Computed values

Calculations on ordered SrRu$_{2}$Si$_{1.5}$Ge$_{0.5}$ in #38 (2.5 GPa) with MACE-MPA-0 (machine-learned potential) yield a lowest zone-centre optic mode frequency (negative when imaginary) of 100.7 cm-1.